First-principles data

r2SCAN+rVV10 predicts that CsTl₂PbCl₅ (cesium thallium lead chloride) (Immm, #71) has a heat of formation of -1.49 eV/atom.
r2SCAN+rVV10 predicts that C₇H₃Cl₂NO (P1̄, #2) has a conduction-band effective mass 9° off the ac-plane normal of 1.1 mₑ and an electron effective mass along a direction 5° from [100] of 4.5 mₑ.
DFT-r2SCAN predicts that LaCuAgSi2 (I-4m2) has an Ag 4d orbital occupancy per atom of 9.7, a barycentre of the filled part of the Ag 4d band referenced to the Fermi energy of -5.80 eV, a Si 3p orbital occupancy per atom of 3.1 and a barycentre of the filled part of the Si 3p band referenced to the Fermi energy of -3.19 eV.
DFT-r2SCAN predicts that PdSnSb (palladium tin antimonide) (P2₁/c, #14) has a R at λ = 450 nm of 61 %, a R at λ = 550 nm of 59 %, a R at λ = 633 nm of 60 % and a R at λ = 650 nm of 61 %.
DFT-r2SCAN predicts that YAu₃Zn₃ intermetallic (R3̄, #148) has a real part of the dielectric function at 633 nm of -2.9 and an imaginary part of the dielectric function at 633 nm of 27.
DFT-r2SCAN gives YMg2Al9 (R-3m) a distance between nearest aluminum atoms of 2.68 angstrom, a NN Y–Al separation of 3.14 angstrom and a NN Mg–Al separation of 3.15 angstrom.
r2SCAN+rVV10 gives CsYZnSe₃ (cesium yttrium zinc selenide) (Cmcm, #63) a 44 component of the elastic stiffness tensor in Voigt notation of 10.1 GPa, a 55 component of the elastic stiffness tensor in Voigt notation of 24.8 GPa and a 66 component of the elastic stiffness tensor in Voigt notation of 17.8 GPa.
DFT-r2SCAN gives CaMg₂Au₂In₂ intermetallic (R3̄m, #166) a NN Mg–Au separation of 2.73 angstrom, a NN Au–In separation of 2.74 angstrom and a NN Ca–In separation of 3.30 angstrom.